Calculated properties

Q: What does a collision-limit estimate on ωB97M(2)//PBE0-D3(BJ) give for the gas-phase reaction Co(mmp)3 → Co(mmp)2 + mmp (mmp: 1-methoxy-2-methyl-2-propoxo) (remark: not checked against measurements; a ground state's spin is unsure)?
A: The log10 of an upper bound on the high-pressure rate constant in s⁻¹ (200 °C) is -0.7, the log10 of an upper bound on the high-pressure rate constant in s⁻¹ (300 °C) is 3.1 and the log10 of an upper bound on the high-pressure rate constant in s⁻¹ (400 °C) is 5.8.

Q: What does a collision-limit estimate on r2SCAN-D4//PBE0-D3(BJ) give for the gas-phase reaction Se(SiH3)Cl → SeCl + SiH3 (remark: not checked against measurements)?
A: The log10 of an upper bound on the high-pressure rate constant in s⁻¹ (200 °C) is -13.6, the log10 of an upper bound on the high-pressure rate constant in s⁻¹ (300 °C) is -8.2 and the log10 of an upper bound on the high-pressure rate constant in s⁻¹ (400 °C) is -4.5.

Task: estimate the a collision-limit estimate on ωB97M(2)//PBE0-D3(BJ) result for the gas-phase reaction [Pb(OMe)2]2 → 2 Pb(OMe)2 (remark: not checked against measurements).
Answer: log10 of an upper bound on the high-pressure rate constant in s⁻¹ (200 °C) 0.4, log10 of an upper bound on the high-pressure rate constant in s⁻¹ (300 °C) 3.7 and log10 of an upper bound on the high-pressure rate constant in s⁻¹ (400 °C) 6.1

Q: What does a collision-limit estimate on PBE0-D3(BJ) give for the gas-phase reaction Ti(NMe2)(OMe)3 → Ti(OMe)3 + NMe2 (remark: not checked against measurements)?
A: The log10 of an upper bound on the high-pressure rate constant in s⁻¹ (200 °C) is -9.7, the log10 of an upper bound on the high-pressure rate constant in s⁻¹ (300 °C) is -4.3 and the log10 of an upper bound on the high-pressure rate constant in s⁻¹ (400 °C) is -0.5.

Task: estimate the a collision-limit estimate on ωB97M(2)//PBE0-D3(BJ) result for the gas-phase reaction Si(NEt2)(OMe)3 → Si(NEt2)(OMe)2 + OMe (remark: not checked against measurements).
Answer: log10 of an upper bound on the high-pressure rate constant in s⁻¹ (200 °C) -37.0, log10 of an upper bound on the high-pressure rate constant in s⁻¹ (300 °C) -27.2 and log10 of an upper bound on the high-pressure rate constant in s⁻¹ (400 °C) -20.2

Task: estimate the a collision-limit estimate on r2SCAN-D4//PBE0-D3(BJ) result for the gas-phase reaction Hf(NMe2)(OH)3 → Hf(OH)3 + NMe2 (remark: not checked against measurements).
Answer: log10 of an upper bound on the high-pressure rate constant in s⁻¹ (200 °C) -20.2, log10 of an upper bound on the high-pressure rate constant in s⁻¹ (300 °C) -13.4 and log10 of an upper bound on the high-pressure rate constant in s⁻¹ (400 °C) -8.7

Task: estimate the a collision-limit estimate on CCSD(T)//PBE0-D3(BJ) result for the gas-phase reaction BH → B + H (remark: not checked against measurements).
Answer: log10 of an upper bound on the high-pressure rate constant in s⁻¹ (200 °C) -22.2, log10 of an upper bound on the high-pressure rate constant in s⁻¹ (300 °C) -15.6 and log10 of an upper bound on the high-pressure rate constant in s⁻¹ (400 °C) -10.9

Task: estimate the a collision-limit estimate on ωB97M-V//PBE0-D3(BJ) result for the gas-phase reaction HfCp2Me2 → HfCp2Me + Me (remark: not checked against measurements).
Answer: log10 of an upper bound on the high-pressure rate constant in s⁻¹ (200 °C) -12.6, log10 of an upper bound on the high-pressure rate constant in s⁻¹ (300 °C) -7.1 and log10 of an upper bound on the high-pressure rate constant in s⁻¹ (400 °C) -3.3

Q: What does a collision-limit estimate on CCSD(T)//PBE0-D3(BJ) give for the gas-phase reaction SeH(tBu) → SeH + tBu (remark: not checked against measurements)?
A: The log10 of an upper bound on the high-pressure rate constant in s⁻¹ (200 °C) is -9.9, the log10 of an upper bound on the high-pressure rate constant in s⁻¹ (300 °C) is -5.0 and the log10 of an upper bound on the high-pressure rate constant in s⁻¹ (400 °C) is -1.6.

Task: estimate the a collision-limit estimate on PBE0-D3(BJ) result for the gas-phase reaction InH2F → InH2 + F (remark: not checked against measurements).
Answer: log10 of an upper bound on the high-pressure rate constant in s⁻¹ (200 °C) -36.6, log10 of an upper bound on the high-pressure rate constant in s⁻¹ (300 °C) -27.4 and log10 of an upper bound on the high-pressure rate constant in s⁻¹ (400 °C) -20.8

Task: estimate the a collision-limit estimate on PBE0-D3(BJ) result for the gas-phase reaction Rh(MeCp)(C4H6) → Rh(C4H6) + MeCp (C4H6: butadiene) (remark: not checked against measurements).
Answer: log10 of an upper bound on the high-pressure rate constant in s⁻¹ (200 °C) -25.0, log10 of an upper bound on the high-pressure rate constant in s⁻¹ (300 °C) -16.9 and log10 of an upper bound on the high-pressure rate constant in s⁻¹ (400 °C) -11.3

Task: estimate the a collision-limit estimate on PBE0-D3(BJ) result for the gas-phase reaction SnF4(NCMe) → SnF4 + MeCN (NCMe: acetonitrile) (remark: not checked against measurements).
Answer: log10 of an upper bound on the high-pressure rate constant in s⁻¹ (200 °C) 9.1, log10 of an upper bound on the high-pressure rate constant in s⁻¹ (300 °C) 10.5 and log10 of an upper bound on the high-pressure rate constant in s⁻¹ (400 °C) 11.5

Q: What does a collision-limit estimate on ωB97M(2)//PBE0-D3(BJ) give for the gas-phase reaction TeMe(OSiMe3) → TeMe + OSiMe3 (remark: not checked against measurements; spin-orbit coupling is treated only roughly)?
A: The log10 of an upper bound on the high-pressure rate constant in s⁻¹ (200 °C) is -12.2, the log10 of an upper bound on the high-pressure rate constant in s⁻¹ (300 °C) is -6.8 and the log10 of an upper bound on the high-pressure rate constant in s⁻¹ (400 °C) is -3.0.

Task: estimate the a collision-limit estimate on ωB97M-V//PBE0-D3(BJ) result for the gas-phase reaction SiCl2(thf) → SiCl2 + THF (thf: tetrahydrofuran) (remark: not checked against measurements).
Answer: log10 of an upper bound on the high-pressure rate constant in s⁻¹ (200 °C) 9.8, log10 of an upper bound on the high-pressure rate constant in s⁻¹ (300 °C) 11.3 and log10 of an upper bound on the high-pressure rate constant in s⁻¹ (400 °C) 12.4

Task: estimate the a collision-limit estimate on CCSD(T)//PBE0-D3(BJ) result for the gas-phase reaction Zr(OMe)3(SH) → Zr(OMe)3 + SH (remark: not checked against measurements).
Answer: log10 of an upper bound on the high-pressure rate constant in s⁻¹ (200 °C) -23.5, log10 of an upper bound on the high-pressure rate constant in s⁻¹ (300 °C) -16.2 and log10 of an upper bound on the high-pressure rate constant in s⁻¹ (400 °C) -11.1

Task: estimate the a collision-limit estimate on CCSD(T)//PBE0-D3(BJ) result for the gas-phase reaction AsF2 → AsF + F (remark: not checked against measurements).
Answer: log10 of an upper bound on the high-pressure rate constant in s⁻¹ (200 °C) -31.7, log10 of an upper bound on the high-pressure rate constant in s⁻¹ (300 °C) -23.3 and log10 of an upper bound on the high-pressure rate constant in s⁻¹ (400 °C) -17.5

Task: estimate the a collision-limit estimate on PBE0-D3(BJ) result for the gas-phase reaction SiF4(NMe3) → SiF4 + NMe3 (remark: not checked against measurements; at the collision or kT/h limit).
Answer: log10 of an upper bound on the high-pressure rate constant in s⁻¹ (200 °C) 13.0

Q: What does a collision-limit estimate on CCSD(T)//PBE0-D3(BJ) give for the gas-phase reaction MgCp(OMe) → MgCp + OMe (remark: not checked against measurements)?
A: The log10 of an upper bound on the high-pressure rate constant in s⁻¹ (200 °C) is -26.1, the log10 of an upper bound on the high-pressure rate constant in s⁻¹ (300 °C) is -18.3 and the log10 of an upper bound on the high-pressure rate constant in s⁻¹ (400 °C) is -12.9.

Q: What does a collision-limit estimate on ωB97M-V//PBE0-D3(BJ) give for the gas-phase reaction SeMe(NEtMe) → SeMe + NEtMe (remark: not checked against measurements)?
A: The log10 of an upper bound on the high-pressure rate constant in s⁻¹ (200 °C) is -2.4, the log10 of an upper bound on the high-pressure rate constant in s⁻¹ (300 °C) is 1.3 and the log10 of an upper bound on the high-pressure rate constant in s⁻¹ (400 °C) is 3.9.

Task: estimate the a collision-limit estimate on ωB97M-V//PBE0-D3(BJ) result for the gas-phase reaction Ba(acac)2 → Ba(acac) + acac (acac: acetylacetonato) (remark: not checked against measurements).
Answer: log10 of an upper bound on the high-pressure rate constant in s⁻¹ (200 °C) -33.1, log10 of an upper bound on the high-pressure rate constant in s⁻¹ (300 °C) -23.8 and log10 of an upper bound on the high-pressure rate constant in s⁻¹ (400 °C) -17.2

Q: What does a collision-limit estimate on CCSD(T)//PBE0-D3(BJ) give for the gas-phase reaction Rh(hfac)(C2H4)2 → Rh(C2H4)2 + hfac (hfac: hexafluoroacetylacetonato) (remark: not checked against measurements)?
A: The log10 of an upper bound on the high-pressure rate constant in s⁻¹ (200 °C) is -24.2, the log10 of an upper bound on the high-pressure rate constant in s⁻¹ (300 °C) is -16.2 and the log10 of an upper bound on the high-pressure rate constant in s⁻¹ (400 °C) is -10.6.

Task: estimate the a collision-limit estimate on CCSD(T)//PBE0-D3(BJ) result for the gas-phase reaction HfEt(OMe)3 → Hf(OMe)3 + Et (remark: not checked against measurements).
Answer: log10 of an upper bound on the high-pressure rate constant in s⁻¹ (200 °C) -11.6, log10 of an upper bound on the high-pressure rate constant in s⁻¹ (300 °C) -5.9 and log10 of an upper bound on the high-pressure rate constant in s⁻¹ (400 °C) -1.9

Q: What does a collision-limit estimate on ωB97M(2)//PBE0-D3(BJ) give for the gas-phase reaction IrI4 → IrI3 + I (remark: not checked against measurements; a ground state's spin is unsure)?
A: The log10 of an upper bound on the high-pressure rate constant in s⁻¹ (200 °C) is -2.3, the log10 of an upper bound on the high-pressure rate constant in s⁻¹ (300 °C) is 1.0 and the log10 of an upper bound on the high-pressure rate constant in s⁻¹ (400 °C) is 3.4.

Task: estimate the a collision-limit estimate on r2SCAN-D4//PBE0-D3(BJ) result for the gas-phase reaction In(CH2Ph)Cl2 → InCl2 + CH2Ph (remark: not checked against measurements).
Answer: log10 of an upper bound on the high-pressure rate constant in s⁻¹ (200 °C) -1.0, log10 of an upper bound on the high-pressure rate constant in s⁻¹ (300 °C) 2.6 and log10 of an upper bound on the high-pressure rate constant in s⁻¹ (400 °C) 5.1